Calculations on gallium substituting for zinc (Ga<sub>Zn</sub>) (next to 1 S and 3 Se) in ordered ZnS<sub>0.5</sub>Se<sub>0.5</sub> (P6<sub>3</sub>mc) (1 of 16 replaced) with PBE (remark: doubtful: the moment doesn't fit the electron count, so bands are partly filled on this k-mesh) yield a M<sub>tot</sub> per cell of 0.665 μB and a largest local magnetic moment (spin contribution) of 0.138 μB.
With PBEsol, we obtain for a neutral hydrogen interstitial (H<sub>i</sub>) in BaAgBi (P6<sub>3</sub>/mmc) (supercell of 24 atoms) (remark: doubtful) a M<sub>tot</sub> per cell of 0.289 μB and a largest local magnetic moment (spin contribution) of 0.033 μB.
With r²SCAN+rVV10, we obtain for gallium substituting for zinc (Ga<sub>Zn</sub>) in ZnSn<sub>3</sub>O<sub>4</sub> (I4mm) (1 of 4 replaced) a M<sub>tot</sub> per cell of 1 μB and a largest local magnetic moment (spin contribution) of 0.114 μB.
Calculations on bismuth substituting for manganese (Bi<sub>Mn</sub>) (site 3 of 3) in Cd<sub>2</sub>Mn<sub>3</sub>Te<sub>5</sub> (Cm) (1 of 9 replaced) with PBE (remark: not the ground state) yield a M<sub>tot</sub> per cell of 38.99 μB and a largest local magnetic moment (spin contribution) of 4.286 μB.